HSE run on Zn₂BePbS₄ (space group P3m1, #156), with the lattice vectors of PbBeZn₂Se₄ finished: calculated E_gap = 1.01 eV
r²SCAN run on Ni5S (space group P-1), on the lattice of Pd5S finished: calculated E_gap = 0.00 eV
DD-PBE0 run on C10H10F6IN2P (space group C2/m) finished: calculated E_gap = 6.63 eV
GGA-PBEsol run on Be₂HgTe₃ (space group Imm2, #44) finished: calculated E_gap = 1.16 eV
HSE run on BaSiSb2O8 (space group C2/m) finished: calculated E_gap = 3.82 eV
r2SCANh run on orthorhombic-I ZrO₂, (001)-plane biaxial strain: -1.6% finished: calculated E_gap = 5.29 eV [measured: unstrained ZrO2 (phase not stated): band gap = 5.8 eV (indirect)]
GGA-PBEsol run on V5CoSi2 (space group P-4m2), +3.6% uniaxial strain along [110], other dimensions held finished: calculated E_gap = 0.00 eV
BLYP run on Al8P7As (space group Fmm2) finished: calculated E_gap = 1.73 eV
HISS run on NbS (space group P-6m2, #187), under uniaxial strain of -0.75% in the [1-100] direction finished: calculated E_gap = 0.00 eV
GGA-PBEsol run on Sc6WO12 (space group R-3) finished: calculated E_gap = 3.17 eV
HISS run on C10H14O4Pt (space group P-1), at 4 GPa finished: calculated E_gap = 3.86 eV
HSE12+SOC run on AlZn₄Rh₅ (space group P4/mmm, #123) finished: calculated E_gap = 0.00 eV
r²SCAN run on RuCu3Co5 (space group I-4m2) finished: calculated E_gap = 0.00 eV
r²SCAN run on La3Mg4Lu (space group P4/mmm), +1.5% biaxial strain in the (001) plane finished: calculated E_gap = 0.00 eV
r2SCAN0 run on Zn₄Cd₂S₅Te (space group P3, #143), (0001)-plane biaxial strain: -4.5% finished: calculated E_gap = 3.48 eV
rVV10 run on ordered Mg₀.₅Hg₀.₅S (space group P2₁/m, #11) finished: calculated E_gap = 1.13 eV